First-principles data

Compound & Space group & Case & Method & Result \\
\hline
Nb₃SbTe₆ & Pmc2₁ & - & the learned potential PET-MAD, at its own relaxed structure and not DFT's & MLIP-relaxed volume 31.90 A^3/atom; formation energy ΔEf with structures relaxed and evaluated by a machine-learned interatomic potential -0.483 eV/atom; machine-learned force field energy above the hull of competing phases at MLFF-optimised geometries 15 meV per atom \\
IrHfSiTe₆ & R-3m & - & r2SCAN+rVV10 & formation energy -0.42 eV/atom \\
La2CuFeO6 & P21/c & - & r2SCAN+U & net spin moment 0.30 μB per atom \\
Sc₅C₃As & C2/m & - & r²SCAN & crystal density 4.00 g cm⁻³; energy relative to competing phases 13 meV per atom; energy of cohesion 5.95 eV/atom; electronic DOS g(EF) 0.12 per eV per atom \\
BiPbBa₃Cs & Pmc2₁ & - & r2SCAN+rVV10 & volume per atom 46.1 A^3/atom \\
indium(III) telluride & Cc & gap: G0W0, wavelength: 589, thickness: 500 & r2SCAN+rVV10 with independent particles and G0W0's gap & variation of the optical absorption onset with polarisation 0.47 eV; α at λ = 589 nm 5.34 per μm; maximum theoretical power conversion efficiency (PCE) of a solar absorber layer 500 nm thick 27.4 %; electronic contribution to the relative permittivity at the independent-particle level 8.77 \\
LaSrLiAs₂ & P6₃mc & - & r2SCAN+rVV10 & formation energy -1.44 eV/atom \\
TiSc₂SrS₆ & C2/c & - & r²SCAN & net spin moment 0.00 μB per atom \\
SbO₅P & C2/c & - & HSE06 & theoretical E_gap 4.94 eV \\
CaTcO3 & Pnma & - & HSE06 & theoretical direct band gap 2.62 eV \\
Ti₃Te₇ & C2/m & - & r2SCAN+rVV10 & volume per atom 28.6 A^3/atom \\
VTi₂O₆ & P2₁/c & - & r2SCAN+U & volume per atom 10.2 A^3/atom \\